Calculated properties

| Crystal | System | Method | Remark | min. d(N–Ta), adsorbate N to surface Ta [Å] |
|---|---|---|---|---|
| SiMe3(NHSiMe3) adsorbed on bare cubic TaN(100), distorted | coverage 0.65 per nm², intact | rev-vdW-DF2 | the thin slab distorts; the surface is metastable, as it has a lower form; at best metastable, as a reacted form is lower in r2SCAN+rVV10 | 2.50 |